First-principles data

A Ga atom (bonded to 5 O; 3.09 Å from the defect) at interstitial H (charge -1; as H on metal; nearest metals Ga at 1.6 Å, Ga at 2.3 Å, Ga at 2.6 Å, Ga at 2.7 Å and Ga at 3.1 Å) in amorphous Ga2O3 (a-Ga2O3) was studied in r2SCAN (remark: not checked against measurements; a learned potential made the glass; usually not the lowest form at this charge; includes a lasting rearrangement of the glass; without the cell's charged background, about 0.2 eV higher per unit of positive charge; with the core hole its sign may differ), where its initial-state contribution to the Ga 1s binding energy shift from the average over Ga atoms in the defect-free film equals 0.38 eV and its initial-state contribution to the Ga 1s binding energy shift, referenced to the same atom with no defect present equals -0.15 eV.
A freestanding [100]-oriented nanowire, 0.73 nm in diameter, of cobalt (Fm-3m, no. 225) (14 atoms per unit cell, T = 300 K, transport along the wire axis) was studied in r2SCAN on rescaled PBEsol geometries (remark: not checked against measurements), where its ballistic quantum conductance at ΔEF = -0.2 eV equals 6.31 G₀, its ballistic quantum conductance at ΔEF = -0.1 eV equals 6.11 G₀, its ballistic quantum conductance at ΔEF = +0.1 eV equals 6.88 G₀ and its ballistic quantum conductance at ΔEF = +0.2 eV equals 5.85 G₀.